Simulation summary

Task: estimate the GGA-PBEsol result for hcp Ru (11-23)[1-100] symmetric tilt grain boundary containing Ti (area per solute atom of 0.83 nm²) (remark: only its sign in r2SCAN was checked against measurements).
Answer: Rice-Wang change in the work of separation per solute atom (negative if embrittling) (solute at its most stable site on either fracture surface) -0.05 eV

Q: What does r2SCAN meta-GGA give for Si at the Σ9 (221)[1-10] symmetric tilt grain boundary in bcc Mo (one solute atom per 0.89 nm²) (remark: only its sign was checked against measurements)?
A: The Rice-Wang change in the work of separation per solute atom (negative if embrittling) (solute at its most stable site on either fracture surface) is -0.01 eV and the change in the work of separation per area (solute at its most stable site on either fracture surface) is 0.00 J/m².

Q: What does GGA-PBEsol give for O at the Σ5 (001) twist GB in fcc Cu (area per solute atom of 0.64 nm²) (remark: only its sign in r2SCAN was checked against measurements)?
A: The Rice-Wang change in the work of separation per solute atom (negative if embrittling) (solute at its most stable site on either fracture surface) is -1.59 eV.